Computed values

formula	symmetry	method	intraband plasma frequency [eV]	√⟨v_F²⟩ [×10⁵ m/s]	bulk resistivity × electron mean free path [×10⁻¹⁶ Ω m²]	lowest plasma frequency ωp [eV]	Drude plasma energy (maximum over directions) [eV]	figure of merit ρλ along the optimal transport axis [×10⁻¹⁶ Ω m²]
AlNi2Y2	Immm	r2SCAN meta-GGA	3.85	4.34	15.3	2.69	4.87	11.0